DFT results

bare Ir(111), surface Ir atom (bonded to 9 Ir, and to C and Si of the adsorbate; 0.4 Å above the adsorbate-free surface's top heavy atom; one of 2 alike) beside reacted SiMe3(NHSiMe3) (split into C4H13NSi2 (on Ir) and 2 × CH3 (on Ir)), coverage 0.98 per nm²; r2SCAN+rVV10 (remark: other products may be lower); d$_{min}$(Ir–Ir) 2.71 Å; maximum Ir–Ir bond length 3.02 Å; Ir–C bond length to the adsorbate 2.14 Å; Ir–Si bond length to the adsorbate 2.37 Å